Simulation summary

compound	space group	functional	Drude plasma energy ħΩ_p [eV]	Fermi velocity v$_{F}$ (rms) [×10⁵ m/s]	bulk resistivity × electron mean free path [×10⁻¹⁶ Ω m²]	ω$_{p}$,min [eV]	maximum plasma energy ħω_p [eV]	resistivity scaling figure of merit ρλ for the best axis [×10⁻¹⁶ Ω m²]
Pd$_{3}$Pt$_{3}$In$_{2}$	Pmmm	DFT-r2SCAN	4.81	4.39	10.8	4.56	4.95	10.4
Ba$_{6}$Au$_{3}$IBr$_{2}$	C2/m	r²SCAN+rVV10	1.22	3.30	113	0.55	1.45	81.0
NbCoNiB$_{2}$	I$\bar{4}$m2	DFT-r2SCAN	5.36	5.06	8.97	4.49	6.78	5.83
Sc$_{2}$Se	P$\bar{3}$m1	DFT-r2SCAN	1.62	1.74	35.5	1.50	1.67	33.0
CuZnAl	P2$_{1}$/m	DFT-r2SCAN	4.83	9.32	21.5	3.37	5.80	15.7
Zr$_{4}$BBr$_{6}$	Pbam	r²SCAN+rVV10	1.75	3.27	80.3	0.19	3.02	28.0
AuVTe$_{4}$	P2/m	r²SCAN+rVV10	1.16	2.67	118	0.53	1.46	74.7
Ti$_{6}$FeGe$_{2}$	P$\bar{6}$2m	DFT-r2SCAN	2.08	1.87	23.7	1.72	2.65	17.3
Ba$_{7}$RhAu$_{3}$	Cm	DFT-r2SCAN	1.45	2.24	56.5	1.33	1.61	46.1
Sc4Ga3Si	Pmm2	DFT-r2SCAN	3.10	3.17	17.4	2.45	4.05	10.2
MgHfZn$_{11}$	C2/m	DFT-r2SCAN	4.93	7.87	17.6	4.51	5.47	14.6
CaAl$_{3}$	R$\bar{3}$m	DFT-r2SCAN	4.28	5.74	16.6	4.20	4.32	16.5
V$_{4}$Mn$_{3}$Ni	Pmmm	DFT-r2SCAN	4.37	3.68	11.0	4.03	4.71	9.55
Y2ScRhAl3Si2	Amm2	DFT-r2SCAN	2.72	4.35	30.4	2.59	2.92	24.0
As$_{2}$Te	P$\bar{3}$m1	r²SCAN+rVV10	1.48	6.06	143	1.06	1.65	119
SrCa$_{5}$Ag$_{6}$	P2/m	DFT-r2SCAN	5.50	6.26	11.2	5.41	5.57	11.1